[r2SCAN] ZnHg3S4 (Amm2), on the lattice of ZnHg3Se4 (remark: without LO-TO splitting): highest optical phonon frequency at Γ = 255 cm^-1
[r2SCAN] strontium monoxide (P63/mmc): ρ = 5.087 g/cm^3, average distance from each atom to its closest neighbor = 2.570 angstrom, length of lattice vector a = 3.547 angstrom, unit-cell parameter c = 6.209 angstrom, mean distance between the strontium site and the 6 closest atoms = 2.570 angstrom [observed: SrO (cubic, Fm-3m): density 4.99 g/cm³ (single crystal, 300 K)]
[vdW-DF-cx] Na3AgI3Br (Pm-3m) (remark: without LO-TO splitting): highest optical phonon frequency at Γ = 180 cm^-1
[HSE12] Ta2AgF12 (P-1): average DOS within approximately ±0.4 eV of the Fermi level = 0.185 states/eV per atom
[PBEsol] Na2TlPSe4 (I-42m): lowest zone-centre optic mode frequency (negative when imaginary) = 13.65 cm^-1, mean clamped-ion dielectric constant = 6.253, directionally averaged long-wavelength refractive index = 2.501, ne − no = 0.238
[MACE-MPA-0 (machine-learned potential)] In4NAs3 (Amm2), -1.5% biaxial strain in the (001) plane: cell volume per atom = 25 A^3/atom
[MACE-MPA-0 (machine-learned potential)] Cr4Ga (I4/m): cell volume per atom = 12 A^3/atom
[DD-r2SCANH] MgCd3Zn2Se6 (P3m1), under biaxial strain of +0.8% in the (11-20) plane: calculated lowest direct bandgap = 2.218 eV
[TASK] BeCdPb2P4 (I-4): conduction-band effective mass = 0.20 mₑ
[AM05] Ca3STe2 (P-3m1): calculated lowest direct bandgap = 2.317 eV
[PET-MAD-S 1.6 (machine-learned potential)] Si3GeC6 (Cm), under biaxial strain of -0.75% in the (100) plane: lowest zone-centre optic mode frequency (negative when imaginary) = 183.5 cm^-1
[PBEsol] L12 Au3Cu, +2% (110) biaxial strain, out-of-plane dimension fixed (remark: without LO-TO splitting): highest optical phonon frequency at Γ = 153 cm^-1